DFT results

With harmonic transition-state theory on r²SCAN+rVV10//rev-vdW-DF2, we obtain for splitting of chemisorbed HCHO into adsorbed CH₂ and an oxygen adatom on Al-terminated θ-CuAl₂(001) (remark: the same calculation in rev-vdW-DF2 missed its lab check on barriers) a log10 kf(200 °C) in s⁻¹ of 6.2, a log10 kf(300 °C) in s⁻¹ of 7.6, a log10 kf(400 °C) in s⁻¹ of 8.5, a log10 of the backward rate constant in site⁻¹ s⁻¹ at 300 °C and unit coverages of -9.2 and a log10 of the reactive uptake coefficient per gas-surface collision at T = 300 °C of 0.0.
Calculations on the reaction AlCl* → Al* + Cl* on Ir(111) with harmonic transition-state theory on r²SCAN+rVV10//rev-vdW-DF2 (remark: the same calculation in rev-vdW-DF2 missed its lab check on barriers) yield a log10 kf(200 °C) in s⁻¹ of -2.1, a log10 kf(300 °C) in s⁻¹ of 0.4, a log10 kf(400 °C) in s⁻¹ of 2.2, a log10 of the backward rate constant in site⁻¹ s⁻¹ at 300 °C and unit coverages of 9.8 and a log10 of the reactive uptake coefficient per gas-surface collision at T = 300 °C of 0.0.